Simulation summary

Cu in place of Al at the Al₃Sc(111) / TaN(0001) (WC-type, N-terminated) coincidence interface (lowest-energy site, one solute atom per 0.87 nm², 1:4 surface unit cell match, twist angle 0°, TaN strain -1.6% and -1.6%) was studied in DFT (r2SCAN) (remark: an idealized interface, with no sites tried inside the TaN), where its nearest Sc neighbor distance of the Cu solute equals 2.76 Å, its nearest Al neighbor distance of the Cu solute equals 2.79 Å, its nearest N neighbor distance of the Cu solute equals 3.81 Å and its Voronoi polyhedral volume of the Cu solute atom equals 16.6 Å³.